First-principles data

With r2SCAN meta-GGA, we obtain for the O interstitial at SiO2/4H-SiC interfaces on the two polar faces (0.3 Å into the 4H-SiC from interface 1, the Si face, (0001), of 4H-SiC against SiO2, bonded to 1 C + 1 Si at charge 0, bonded to 2 Si at charge -2, Fermi level at the VBM of 4H-SiC, against O2 molecules) (remark: one site in one model; its rebonding leaves an atom further out short of a bond; not checked against measurements) a formation energy (charge -1) of 1.89 eV.
With r2SCAN+rVV10//rev-vdW-DF2, we obtain for c-C(CHO)CHCHCHCH/Rh(100) (remark: the same calculation in rev-vdW-DF2 missed its lab check) a formation energy (against H2O(g), CH4(g) and H2(g)) of 5.19 eV.
Calculations on adsorbed Al(CH3)2Cl2 on Al/Ru-terminated RuAl(110) with RPBE//rev-vdW-DF2 (remark: the same calculation in rev-vdW-DF2 missed its lab check; a bond is so stretched that an adsorbate may be little more than its pieces; some starts fell apart, so it may be short-lived) yield a formation energy (against Al(s), CH4(g), HCl(g) and H2(g)) of -1.12 eV.
With r2SCAN+rVV10//rev-vdW-DF2, we obtain for CH2OH on Cl/Ru(0001) at an Cl precoverage of 5.9 atoms/nm² (surface cell area 1.02 nm²) (remark: the same calculation in rev-vdW-DF2 missed its lab check on clean surfaces) a formation energy (against CH4(g), H2O(g) and H2(g)) of 0.98 eV and a change in adsorption energy from the clean surface (positive if weaker) of 0.24 eV.